Calculated properties

Formula & Space group & Theory & Result \\
\hline
Ba$_2$NH & R$\bar{3}$m & r²SCAN & rms displacement along one axis at 298 K (Ba) 0.117 Å; rms displacement along one axis at 298 K (N) 0.140 Å; rms displacement along one axis at 298 K (H) 0.200 Å \\
AgBi5Se8 & F-43m & r2SCAN+rVV10 & rms displacement along one axis at 298 K (Ag) 0.173 Å; rms displacement along one axis at 298 K (Bi) 0.156 Å; rms displacement along one axis at 298 K (Se) 0.159 Å \\
Ba$_2$AgAs & Fm$\bar{3}$m & r2SCAN+rVV10 & rms displacement along one axis at 298 K (Ba) 0.125 Å; rms displacement along one axis at 298 K (Ag) 0.158 Å; rms displacement along one axis at 298 K (As) 0.116 Å \\
Y2HfO5 & Pnma & r²SCAN & rms displacement along one axis at 298 K (Y) 0.080 Å; rms displacement along one axis at 298 K (Hf) 0.060 Å; rms displacement along one axis at 298 K (O) 0.097 Å \\
ZrSi$_2$ & Cmcm & r²SCAN & rms displacement along one axis at 298 K (Zr) 0.056 Å; rms displacement along one axis at 298 K (Si) 0.070 Å \\
K$_2$NaInAs$_2$ & Ibam & r2SCAN+rVV10 & rms displacement along one axis at 298 K (K) 0.159 Å; rms displacement along one axis at 298 K (Na) 0.137 Å; rms displacement along one axis at 298 K (In) 0.110 Å; rms displacement along one axis at 298 K (As) 0.116 Å \\
Ni$_2$GaO$_4$ & Fd$\bar{3}$m & r2SCAN+U & rms displacement along one axis at 298 K (Ni) 0.063 Å; rms displacement along one axis at 298 K (Ga) 0.067 Å; rms displacement along one axis at 298 K (O) 0.081 Å \\
matsubaraite (Sr$_4$Ti$_5$Si$_4$O$_{22}$) & C2/m & r²SCAN & rms displacement along one axis at 298 K (Sr) 0.085 Å; rms displacement along one axis at 298 K (Ti) 0.070 Å; rms displacement along one axis at 298 K (Si) 0.062 Å; rms displacement along one axis at 298 K (O) 0.084 Å \\
ZnScCrS$_4$ & Imma & r²SCAN & rms displacement along one axis at 298 K (Zn) 0.095 Å; rms displacement along one axis at 298 K (Sc) 0.090 Å; rms displacement along one axis at 298 K (Cr) 0.078 Å; rms displacement along one axis at 298 K (S) 0.083 Å \\
MgCd$_2$O$_3$ & Cmc2$_1$ & r²SCAN & rms displacement along one axis at 298 K (Mg) 0.092 Å; rms displacement along one axis at 298 K (Cd) 0.107 Å; rms displacement along one axis at 298 K (O) 0.102 Å \\
CmHCl$_2$ & R3m & r2SCAN+rVV10 & rms displacement along one axis at 298 K (Cm) 0.088 Å; rms displacement along one axis at 298 K (H) 0.148 Å; rms displacement along one axis at 298 K (Cl) 0.108 Å \\
La3Sc5O12 & Ia-3d & r²SCAN & rms displacement along one axis at 298 K (La) 0.071 Å; rms displacement along one axis at 298 K (Sc) 0.069 Å; rms displacement along one axis at 298 K (O) 0.084 Å \\